Computed values

Mg and Mo co-doped wurtzite AlN (25% and 8.33% of cation sites, respectively), stress-free, one quasi-random Al32Mg12Mo4N48 cell, uniform polarization reversal through the layered hexagonal structure
functional: DFT-r2SCAN
remark: not checked against measurements; an electronic state is unsure; a structure wasn't relaxed in its final electronic state; sensitive to the k-mesh or electronic state
switching barrier: 110.6 meV per formula unit
energy of the reversed state relative to the start, with the dopants left in place: 23.4 meV per formula unit

diamond cubic silicon, Fe–B defect pair (Feᵢ–B_Si), charge +1, spin 2, about Cs symmetry, nucleus: Si with 1 B at 2.17 Å, 3 Si at 2.37 to 2.47 Å and 1 Fe at 2.54 Å, 2.54 Å from the atom with the most spin, mean of 2 alike
functional: PBEsol on HSE06 geometries
remark: the isotropic part lacks core polarization
isotropic ²⁹Si hyperfine coupling a: -2.56 MHz
axial ²⁹Si hyperfine coupling b (A∥ = a + 2b): -1.77 MHz

Cl on O's site in amorphous Ga-Zn oxide (Ga:Zn = 2:1), at an O site originally bonded to Ga at 1.84 Å, Ga at 1.86 Å, Ga at 1.87 Å, Fermi level at the conduction band minimum, against ½Cl2 and ½O2
functional: DFT-r2SCAN
remark: a learned potential made the glass; not checked against measurements; one site in one model; the ion has left its site, so it's more like an interstitial near a neutral vacancy
formation energy (charge -1): 2.64 eV

aqueous equilibrium [MoO3(OH)]⁻ + HF + H2O ⇌ [MoO3F(H2O)2]⁻
functional: r2SCAN-D4/SMD//B3LYP-D4 with 12 explicit outer waters
remark: not checked against measurements, and ωB97M-V/SMD's mean absolute error on binding constants is 1.8 log units
log10 of the equilibrium constant at 25 °C: -0.5

V_Si near the fully strained Si₀.₅Ge₀.₅/Si(001) heterointerface, 2.0 Å into the Si from interface 1, at a site bonded to 4 Si
functional: TASK
remark: one site in one model; a nearby site is lower; a lower state of another sort isn't counted; the same calculation in HSE06 missed its lab check
transition level above valence band of Si0.5Ge0.5 (0/-2): 0.11 eV

the intermediate in the aqueous cleavage of the Si-O bond of Si(CH3)-O at a corner of the cage Si4O6, whose other corners bear H (a cluster model of a low-k organosilicate) by HF, 3 further explicit waters, etchant at 1 mol/L, associative path; at this point: adduct
functional: B3LYP-D4/C-PCM
Si-O distance (bond to the leaving group): 1.720 Å
Si-F distance (new bond): 1.802 Å
angle between the new bond and the bond to the leaving group: 88 degrees

amorphous InGaZnO4 of low density (5.53 g/cm³), In atom (with a share of the trapped electrons; neighbours O at 2.22, 2.28, 2.34, 2.40 and 2.43 Å; nearest metal In at 3.03 Å; 2.95 Å from the defect) at interstitial H (charge -1; as a hydroxyl; nearest metals In at 2.6 Å, In at 2.7 Å, In at 2.9 Å, Ga at 3.1 Å and In at 3.3 Å)
functional: r2SCAN ΔSCF
remark: not checked against measurements; a learned potential made the glass; metals trap two of the electrons, and in HSE06 such forms are almost never as stable as charge +1; without the cell's charged background, about 0.2 eV higher per unit of positive charge
core-level In 3d binding-energy shift (relative to its element's mean in the defect-free film): -0.39 eV

gaseous SnMe(OH)⁺, doublet, cation of: hydroxo(methyl)tin
functional: ωB97X-D3(BJ)
Hirshfeld charge on the Sn atom: 0.91 e
Hirshfeld charge on the methyl ligand: 0.20 e
Hirshfeld charge on the hydroxo ligand: -0.10 e
Hirshfeld spin population on the Sn atom: 0.50
Hirshfeld spin population on the methyl ligand: 0.40
Hirshfeld spin population on the hydroxo ligand: 0.11